Calculated properties

At the r2SCAN meta-GGA level, TiIrZn2 in #59 shows a magnetic moment of 0.00 μB/atom.

According to HSE06 hybrid DFT, monazite-type YPO4 has a magnetic moment of 0.00 μB/atom.

According to GGA-PBEsol, Sc2OsRh in #225 has a magnetic moment of 0.00 μB/atom.

According to r2SCAN meta-GGA, NiGaCrO4 in #91 has a magnetic moment of 0.00 μB/atom.

At the r2SCAN meta-GGA level, Ho5AsS4 in #71 (remark: 4f moments left out) shows a magnetic moment of 0.00 μB/atom.

According to HSE06 hybrid DFT, Cu2HgGeTe3S in #8 has a magnetic moment of 0.00 μB/atom.

At the r²SCANh level, Ga24GeSi5O48 in #10 shows a magnetic moment of 0.00 μB/atom.

At the r2SCAN meta-GGA level, CuNbTe2 in #11 shows a magnetic moment of 0.00 μB/atom.

According to r²SCAN+U, NiGe(BO3)2 in R-3 (remark: the magnetic order is undecided) has a magnetic moment of 0.20 μB/atom.

At the r²SCAN+U level, CaVSi4O11 in #33 (remark: the magnetic order is undecided) shows a magnetic moment of 0.00 μB/atom.

According to r2SCAN meta-GGA, La28IrPd11 in Cm (remark: the magnetic order is undecided) has a magnetic moment of 0.01 μB/atom.

At the optB86b-vdW level, GeSi2As3 in C2/m shows a magnetic moment of 0.00 μB/atom.

According to r2SCAN meta-GGA, Sc16OsW15N48 in #1 has a magnetic moment of 0.00 μB/atom.

According to r2SCAN meta-GGA, TiSn(BO3)2 in #148 has a magnetic moment of 0.00 μB/atom.

According to r²SCAN+U, MgMn2(PO4)2 in P21/c has a magnetic moment of 0.00 μB/atom.

At the r²SCAN+U level, FeGa7Mo8O32 in #42 shows a magnetic moment of 0.00 μB/atom.

At the r2SCAN meta-GGA level, Sr3Cd4Sn4 in Immm shows a magnetic moment of 0.00 μB/atom.

According to HSE06 hybrid DFT, Be15CdGe16P32 in #81 has a magnetic moment of 0.00 μB/atom.

At the r²SCAN+rVV10 level, U8PtSb8Te7 in #107 shows a magnetic moment of 0.90 μB/atom.

At the HSE06 hybrid DFT level, Sn3WO6 in #2 shows a magnetic moment of 0.00 μB/atom.

At the r2SCAN meta-GGA level, Hf2TlC MAX phase shows a magnetic moment of 0.00 μB/atom.

At the r2SCAN meta-GGA level, Ru2VIn in #123 shows a magnetic moment of 0.00 μB/atom.

According to optB86b-vdW, SnSe3 in P21/m has a magnetic moment of 0.00 μB/atom.

At the r²SCAN+rVV10 level, 1:2 ordered perovskite Ba3CaNb2O9 shows a magnetic moment of 0.00 μB/atom.

At the r²SCAN+rVV10 level, BiGaSe in #62 shows a magnetic moment of 0.00 μB/atom.

According to r2SCAN meta-GGA, Nb3In in #223 has a magnetic moment of 0.00 μB/atom.

According to r²SCAN+rVV10, ScNb3(PO4)6 in R3 has a magnetic moment of 0.00 μB/atom.

At the r2SCAN meta-GGA level, Ca7NbSi2N9 in #11 shows a magnetic moment of 0.00 μB/atom.

According to r²SCAN+rVV10, La4Au2O in #227 has a magnetic moment of 0.00 μB/atom.

At the r2SCAN meta-GGA level, La3BiO6 in #148 shows a magnetic moment of 0.00 μB/atom.

At the r2SCAN meta-GGA level, CaCdGe in #189 shows a magnetic moment of 0.00 μB/atom.

According to r2SCAN meta-GGA, CeCo4B in #191 has a magnetic moment of 0.54 μB/atom. Measurements on CeCo4B (P6/mmm) find a saturation moment per atom of 0.183 μB (CeCo4B type, 4.2 K).